Calculated properties

At the r2SCAN+rVV10 level, Ge(100) slab with O surface coverage of 18.8 atoms per square nanometre, built from the bare p(2×2) surface with buckled dimers (periodic surface cell, 1.28 nm² in area) (remark: a rebuilt layer, which a real surface needn't reach; from a provisional projection) shows an average ICOHP(O–Ge) (added O bound to 2 Ge, one or more of which sit over 0.6 Å above it) of -7.47 eV and an average order of the O–Ge bonds as given by ICOBI for introduced oxygen (coordinated by 2 Ge, at least one exceeding its height by more than 0.6 Å) of 0.78.